Computed values

* HfC (space group Fm-3m), in shear on (111) along [11-2], other stresses relaxed: r²SCAN (remark: past the first instability in r2SCAN) strain normal to the shear plane at 21% shear strain 3.3 %, strain normal to the shear plane at 24.5% shear strain 4.4 %, strain normal to the shear plane at 28% shear strain 5.6 %, strain normal to the shear plane at 31.5% shear strain 7.0 %, strain normal to the shear plane at 35% shear strain 8.5 %, strain normal to the shear plane at 38.5% shear strain 10.2 %
* CoSi (space group P2<sub>1</sub>3), B20 structure, relaxed shear on (001) along [100]: r²SCAN strain normal to the shear plane at 1.4% shear strain 0.0 %, strain normal to the shear plane at 3.5% shear strain 0.1 %, strain normal to the shear plane at 7% shear strain 0.2 %, strain normal to the shear plane at 10.5% shear strain 0.5 %, strain normal to the shear plane at 14% shear strain 0.9 %, strain normal to the shear plane at 17.5% shear strain 1.3 %
* RuSi (space group Pm-3m), isotropic in-plane tensile strain, (110) orientation, out-of-plane lattice spacing optimized: r²SCAN (remark: run without spin, though a magnetic state lies lower at the highest stress) perpendicular strain ε<sub>⊥</sub> at an in-plane biaxial strain of 0.8% -0.8 %, perpendicular strain ε<sub>⊥</sub> at an in-plane biaxial strain of 2% -1.8 %, perpendicular strain ε<sub>⊥</sub> at an in-plane biaxial strain of 4% -3.4 %
* BAs (space group F-43m), under (001)[110] shear, all other stress components relaxed: r²SCAN strain normal to the shear plane at 1.4% shear strain 0.0 %, strain normal to the shear plane at 3.5% shear strain 0.1 %, strain normal to the shear plane at 7% shear strain 0.4 %, strain normal to the shear plane at 10.5% shear strain 1.0 %, strain normal to the shear plane at 14% shear strain 1.7 %, strain normal to the shear plane at 17.5% shear strain 2.6 %
* ScN (space group Fm-3m), under (110)[1-10] shear, all other stress components relaxed: r²SCAN (remark: past the first instability in r2SCAN) strain normal to the shear plane at 7% shear strain 0.5 %, strain normal to the shear plane at 10.5% shear strain 1.2 %, strain normal to the shear plane at 14% shear strain 2.1 %, strain normal to the shear plane at 17.5% shear strain 3.2 %, strain normal to the shear plane at 21% shear strain 4.5 %, strain normal to the shear plane at 24.5% shear strain 5.9 %
* Cu<sub>6</sub>Sn<sub>5</sub> (space group C2/c), η′-phase structure, axes b < c < a, β = 98°, in shear on (110) along [1-10], other stresses relaxed: r²SCAN strain normal to the shear plane at 1.4% shear strain 0.0 %, strain normal to the shear plane at 3.5% shear strain 0.1 %, strain normal to the shear plane at 7% shear strain 0.4 %, strain normal to the shear plane at 10.5% shear strain 0.8 %, strain normal to the shear plane at 14% shear strain 1.3 %, strain normal to the shear plane at 17.5% shear strain 1.9 %
* ZnS (space group P63mc), wurtzite structure, in shear on (0001) along [1-100], other stresses relaxed: r²SCAN strain normal to the shear plane at 1.4% shear strain 0.0 %, strain normal to the shear plane at 3.5% shear strain 0.0 %, strain normal to the shear plane at 7% shear strain 0.0 %, strain normal to the shear plane at 10.5% shear strain 0.0 %, strain normal to the shear plane at 14% shear strain 0.0 %, strain normal to the shear plane at 17.5% shear strain -0.1 %
* ZrN (space group Fm-3m), relaxed shear on the (110) plane in the [1-10] direction at a fixed hydrostatic pressure of −2 GPa, stress and strain measured from equilibrium at that pressure: r²SCAN (remark: past the first instability in r2SCAN) strain normal to the shear plane at 14% shear strain 3.2 %, strain normal to the shear plane at 17.5% shear strain 5.1 %, strain normal to the shear plane at 21% shear strain 7.1 %, strain normal to the shear plane at 24.5% shear strain 9.1 %
* ZrC (space group Fm-3m), under (001)[110] shear, all other stress components relaxed: r²SCAN strain normal to the shear plane at 1.4% shear strain 0.0 %, strain normal to the shear plane at 3.5% shear strain 0.0 %, strain normal to the shear plane at 7% shear strain 0.1 %, strain normal to the shear plane at 10.5% shear strain 0.3 %, strain normal to the shear plane at 14% shear strain 0.6 %, strain normal to the shear plane at 17.5% shear strain 1.0 %
* TaSi<sub>2</sub> (space group P6<sub>2</sub>22), C40-type, sheared along [-12-10] on the (0001) plane, remaining stresses relaxed to zero: r²SCAN strain normal to the shear plane at 24.5% shear strain 1.9 %
* IrO2 (space group P42/mnm), rutile-type structure, in shear on (010) along [001], other stresses relaxed: r²SCAN (remark: run without spin, though a magnetic state lies lower at the highest stress) strain normal to the shear plane at 21% shear strain 1.7 %, strain normal to the shear plane at 24.5% shear strain 2.4 %, strain normal to the shear plane at 28% shear strain 2.4 %, strain normal to the shear plane at 31.5% shear strain 2.7 %, strain normal to the shear plane at 35% shear strain 2.8 %, strain normal to the shear plane at 38.5% shear strain 3.1 %
* AlAs (space group F-43m), under a constant hydrostatic tension of 2 GPa, in shear on (111) along [11-2], other stresses relaxed, stress and strain counted from the hydrostatic state: r²SCAN strain normal to the shear plane at 1.4% shear strain 0.0 %, strain normal to the shear plane at 3.5% shear strain 0.0 %, strain normal to the shear plane at 7% shear strain 0.0 %, strain normal to the shear plane at 10.5% shear strain 0.0 %, strain normal to the shear plane at 14% shear strain 0.0 %, strain normal to the shear plane at 17.5% shear strain -0.1 %
* CuBe (space group Pm-3m), in shear on (112) along [-1-11], other stresses relaxed: r²SCAN strain normal to the shear plane at 1.4% shear strain 0.3 %, strain normal to the shear plane at 3.5% shear strain 0.8 %, strain normal to the shear plane at 7% shear strain 1.8 %, strain normal to the shear plane at 10.5% shear strain 2.7 %, strain normal to the shear plane at 12.2% shear strain 3.2 %, strain normal to the shear plane at 14% shear strain 3.7 %
* TiO2 (space group P42/mnm), rutile-type structure, in shear on (010) along [001], other stresses relaxed: r²SCAN (remark: past the first instability in r2SCAN) strain normal to the shear plane at 38.5% shear strain 6.8 %
* GaSb (space group F-43m), under (110)[1-10] shear, all other stress components relaxed: r²SCAN strain normal to the shear plane at 1.4% shear strain 0.0 %, strain normal to the shear plane at 3.5% shear strain -0.1 %, strain normal to the shear plane at 7% shear strain -0.2 %, strain normal to the shear plane at 10.5% shear strain -0.5 %, strain normal to the shear plane at 14% shear strain -0.9 %, strain normal to the shear plane at 17.5% shear strain -1.5 %